DFT results

crystal; space group; system; functional; remark; result; expt.
Au2Nb; P6/mmm; niobium-site silver, 1-in-9 replacement; r2SCAN meta-GGA; -; density of electronic states g(E) within roughly 0.4 eV on either side of the Fermi level 0.393 states/eV per atom; -
Al3CuCa2 (10-10) surface; P6_3/mmc; 14.5-Å-thick slab; DFT (PBEsol); -; work function φ 3.0 eV; -
MoCu6O8; Pm-3; -; PBEsol+DMFT; -; "largest lasting magnetic moment of any d shell in the paramagnetic regime 1.854 Bohr magnetons; largest instantaneous d-electron local moment 2.205 Bohr magnetons"; -
cadmium selenide; Pmmn; selenium-site sulfur (site 1 of 2), 1-in-12 replacement; DFT (PBEsol); -; energy of substitution -0.1 eV; -
Ti2STe3; Pm; tellurium-site antimony (site 2 of 3), 1-in-12 replacement; r2SCAN+D3(BJ); -; energy of substitution 1.2 eV; -
tetragonal WO3; P4/ncc; (101) surface, 6.6 Å film; HSE03; -; theoretical band gap 3.4 eV; bulk WO3 (P21/c): band gap 2.76 eV
NiUBa2O6; Fm-3m; neutral lithium interstitial, calculated in a cell of 40 atoms; DFT (PBEsol); -; largest host-atom relaxation distance 0.340 Å; -
Pt5Ag4; I4/mmm; (110) surface, 12.0 Å film; r2SCAN+SOC; -; work function φ 4.8 eV; -
Cu5Ag (100) surface; Cmmm; 10.9-Å-thick slab; r2SCAN+SOC; -; density of electronic states g(E) within roughly 0.2 eV on either side of the Fermi level 0.288 states/eV per atom; -
PtIr2 (100) surface; I4/mmm; 8.2-Å-thick slab; optB88-vdW; doubtful: it includes the strain energy of another functional's geometry; γ_surf 2.7 J/m2; -
LaSeCl (100) surface; Pnma; 15.0-Å-thick slab; DFT (PBEsol); -; EA 4.6 eV; -
CuAuZr (11-20) surface; P-6m2; 6.7-Å-thick slab; HISS; -; work function φ 4.3 eV; -